Simulation summary

formula & symmetry & case & functional & lattice constant a [Å] & doped-site bond distance d$_{avg}$, averaged over the 8 nearest neighbours [Å] & atomic volume change ΔΩ/Ω$_{0}$ [%] \\
\hline
CoRuMnV & F-43m & $\mathrm{Cu_{Mn}}$, 1/8 substitution & DFT-PBEsol & 5.803 & 2.537 & -0.444 \\